DFT results

crystal & space group & system & functional & remark & result & experiment \\
\hline
Si7C5 & Pm & - & DFT (r2SCAN) & - & density of electronic states g(E) within roughly 0.4 eV on either side of the Fermi level 0.149 states/eV per atom & - \\
monoclinic calcium magnesium tungstate (Ca$_2$MgWO$_6$) & P2$_1$/c & (010) face, thickness t = 8.3 Å & hybrid DFT (HSE06) & - & average nearest-neighbor distance ⟨d$_{NN}$⟩ 1.946 angstrom; distance between the top and bottom atomic planes of the slab 7.548 angstrom; separation of the closest pair of atoms 1.792 angstrom & - \\
orthorhombic Pt$_2$GeBi & Pbcm & (010) face, thickness t = 3.6 Å & DFT (PBEsol) & - & work function φ 4.63 eV & - \\
hexagonal SrAgBi & P6$_3$mc & (11$\bar{2}$0) face, thickness t = 9.8 Å & hybrid DFT (HSE06) & - & theoretical electronic band gap 0.40 eV & - \\
beta-BiFeO3 & Pnma & (100) surface, 11.1 Å film & DFT (PBEsol) & not the ground state & density of electronic states g(E) within roughly 0.2 eV on either side of the Fermi level 0.525 states/eV per atom; spin polarization ratio near the Fermi energy -63.61 % & - \\
orthorhombic nickel bismuthide (NiBi) & Cmcm & (100) face, thickness t = 3.7 Å & DFT (PBEsol) & doubtful & density of electronic states g(E) within roughly 0.2 eV on either side of the Fermi level 0.754 states/eV per atom & - \\
monoclinic NbW$_3$Se$_6$Te$_2$ & Pm & Mo on the W site (MoW) (site 1 of 3), substituted fraction x = 1/6 & PET-OMat-S (machine-learned potential) & doubtful: it includes the strain energy of another functional's geometry & substitution energy E$_{sub}$ -0.44 eV & - \\
SrPd4In6 & I-42m & (001) surface, 10.0 Å film & PET-OMat-S (machine-learned potential) & - & specific surface energy 0.82 J/m2 & - \\
monoclinic TiSnPt$_2$Se$_8$ & C2/m & neutral Se vacancy defect (VSe) (site 4 of 4), 24-atom supercell & rev-vdW-DF2 & - & density of electronic states g(E) within roughly 0.4 eV on either side of the Fermi level 0.265 states/eV per atom & - \\
HgZn3Te4 & P1 & Sb substituting for Te (site 4 of 4), 1 in 16 & OFR2 & doubtful: it includes the strain energy of another functional's geometry & substitution energy E$_{sub}$ 1.32 eV & - \\
tetragonal Zr$_2$Rh$_2$In & P4/mbm & (100) face, thickness t = 11.2 Å & DFT (r2SCAN) & - & theoretical electronic band gap 0.00 eV & - \\
monoclinic La$_3$BiTe$_2$ & C2/m & - & HISS & - & density of electronic states g(E) within roughly 0.4 eV on either side of the Fermi level 0.442 states/eV per atom & - \\
monoclinic CdPbAsSb & Cm & - & r2SCAN+rVV10+SOC & - & density of electronic states g(E) within roughly 0.4 eV on either side of the Fermi level 0.150 states/eV per atom & - \\
hexagonal Mn$_3$Fe$_2$Ge$_3$ & P6$_3$/mcm & - & DFT (LDA) & - & density of electronic states g(E) within roughly 0.4 eV on either side of the Fermi level 0.837 states/eV per atom; spin polarization ratio near the Fermi energy -48.58 %; maximum local spin moment 3.064 μB & - \\
monoclinic Pb$_3$GeSn$_8$S$_8$Te$_2$Se$_2$ & Cm & - & DFT (r2SCAN) & doubtful: the cell and its end members may not have kept one structure & Pb$_2$Sn$_4$S$_4$TeSe–Ge$_2$Sn$_4$S$_4$TeSe mixing energy (Cm endmembers as reference) 2.419 meV per atom & - \\
orthorhombic Sr$_2$Ir$_3$AgGe$_4$ & C222 & - & r2SCAN+SOC & - & density of electronic states g(E) within roughly 0.4 eV on either side of the Fermi level 0.557 states/eV per atom & - \\
monoclinic Ca$_3$Pt$_7$Al$_2$ & C2/m & neutral Ca vacancy defect (VCa) (16-fold site), 36-atom supercell & DFT (r2SCAN) & doubtful: a label or description may not fit the structure that was computed & density of electronic states g(E) within roughly 0.4 eV on either side of the Fermi level 0.425 states/eV per atom & - \\
monoclinic YScN$_2$ & C2/m & - & DFT (r2SCAN) & - & cell parameter a 5.772 angstrom; unit cell dimension b 10.02 angstrom; unit cell dimension c 5.754 angstrom; crystal density 5.130 g cm⁻³; average nearest-neighbor distance ⟨d$_{NN}$⟩ 2.302 angstrom; angle between the a and c axes of the conventional cell 109.1 degrees & - \\
rhombohedral Ca$_3$Ni$_8$In & R3m & neutral Ni vacancy defect (VNi) (site 3 of 4), 36-atom supercell & rMS-RPBEl & - & density of electronic states g(E) within roughly 0.4 eV on either side of the Fermi level 0.840 states/eV per atom & - \\
MgRh2Si & Cmcm & - & DFT (r2SCAN) & - & density of electronic states g(E) within roughly 0.2 eV on either side of the Fermi level 0.458 states/eV per atom & - \\
Co2AuSi4 & R-3m & Ge substituting for Si (10-fold site), 1 in 16 & r2SCAN-L & - & density of electronic states g(E) within roughly 0.4 eV on either side of the Fermi level 0.404 states/eV per atom & - \\
tetragonal AlGaGe$_4$Sb$_2$ & I$\bar{4}$ & - & hybrid DFT (HSE06) & - & cell volume per atom 26.3 Å3/atom & - \\
monoclinic Hf$_2$Ni$_2$Si$_3$ & P2$_1$/m & - & DFT (r2SCAN) & - & cell parameter a 3.826 angstrom; unit cell dimension b 6.373 angstrom; unit cell dimension c 8.440 angstrom & - \\
Al3Ga5N4P4 & P1 & - & r2SCAN0 & doubtful: it includes the strain energy of another functional's geometry & Ga$_2$NP–Al$_2$NP mixing energy (Cm endmembers as reference) 17.97 meV per atom & - \\
MgZnO2 & P-421m & neutral O vacancy (next to 1 Mg and 3 Zn), 32-atom cell & DD-RSH-CAM & - & theoretical max. energy gap near E$_F$ 4.131 eV; theoretical ε(lowest unoccupied) − ε(highest occupied) 4.131 eV & Mg0.5Zn0.5O (alloy): band gap 4.5 eV (film, metastable solid solution) \\
RuRh2 & I4/mmm & (001) surface, 17.0 Å film & DFT (LDA) & - & work function φ 5.22 eV & - \\
Mn3Ni & I4/mmm & (100) surface, 3.5 Å film & PBEsol+SOC & - & work function φ 3.82 eV & - \\
La2Pt2SbP & P3m1 & (11-20) surface, 6.6 Å film & PET-OMat-S (machine-learned potential) & - & specific surface energy 0.95 J/m2 & - \\
Ba2TiSnO6 & Fm-3m & Al substituting for Sn, 1 in 4 & DFT (r2SCAN) & doubtful & M$_{tot}$ per cell 0.099 μB; maximum local spin moment 0.014 μB & - \\
orthorhombic Ti$_5$Si$_2$N$_3$ & Immm & - & BEEF-vdW & - & cell volume per atom 12.3 Å3/atom & - \\
tetragonal V$_2$Mn$_3$Al & P4/mmm & (101) face, thickness t = 8.2 Å & DFT (r2SCAN) & doubtful & net magnetization 0.82 μ_B/atom & - \\
orthorhombic NiCu$_5$ & Amm2 & neutral Cu vacancy defect (VCu) (site 1 of 5), in the nickel-rich limit, using a cell of 36 atoms & r2SCAN+rVV10 & - & formation enthalpy 1.47 eV & - \\